Calculated properties

Formula & Symmetry & Method & Remark & Energy relative to the composition-weighted average of NbSn$_{2}$PtTe$_{8}$ and NbSn$_{2}$PtSe$_{8}$ in their P2/m forms [meV per atom] \\
\hline
PtSn$_{2}$NbTe$_{2}$Se$_{6}$ & P-1 & DFT (LDA) & doubtful: it includes the strain energy of another functional's geometry & 7.500 \\